Simulation summary

* Cd₃SnS₃Te (space group Amm2): SCAN+rVV10 density of states within about 0.2 eV of the Fermi level 0.112 states/eV per atom
* Y₂O (space group I4₁/amd): OFR2 density of states within about 0.2 eV of the Fermi level 0.660 states/eV per atom
* Ti₃Te₄ (space group C2/m): DFT-PBEsol density of states within about 0.2 eV of the Fermi level 0.812 states/eV per atom
* ScTa₅ (space group Cmmm), at 1 GPa: optB88-vdW density of states within about 0.2 eV of the Fermi level 1.375 states/eV per atom, enthalpy relative to the Cm structure -92.13 meV/atom
* HfTiMoPd (space group P4mm), +2.4% biaxial strain in the (001) plane: DFT-PBEsol density of states within about 0.2 eV of the Fermi level 0.694 states/eV per atom, mean Fermi velocity 3.653 10⁵ m/s, energy relative to the unstrained cell 17.13 meV/atom, mean in-plane stress, positive in tension 7.043 GPa
* TiSnTaS₆ (space group P3m1), +1% uniaxial strain along [11-20]: N12 density of states within about 0.2 eV of the Fermi level 0.329 states/eV per atom
* Mo2IrAg2Pt3 (space group Pmm2): MS0 density of states within about 0.2 eV of the Fermi level 0.910 states/eV per atom
* Y3Ru2Zn4 (space group C2/m), +3% biaxial strain in the (001) plane: r2SCAN+D3(BJ)+SOC density of states within about 0.2 eV of the Fermi level 0.624 states/eV per atom